First-principles data

With HSE06 ΔSCF on r2SCAN geometries, we obtain for an In atom (with a share of the trapped electrons; neighbours O at 2.10, 2.16 and 2.29 Å; nearest metal Ga at 2.80 Å; 1.72 Å from the defect) at an O vacancy holding one H (charge -1; as H on metal; the missing O was bonded to 1 In, 1 Ga and 1 Zn; nearest metals In at 1.7 Å, Ga at 1.8 Å, Zn at 2.1 Å, Zn at 2.8 Å and Ga at 3.1 Å) in a-InGaZnO4 (cooling rate 3 K/ps) (remark: not checked against measurements; a learned potential made the glass; metals trap two of the electrons, and in HSE06 such forms are almost never as stable as charge +1; without the cell's charged background, about 0.2 eV higher per unit of positive charge) a core-level In 3d binding-energy shift (relative to its element's mean in the defect-free film) of -0.08 eV.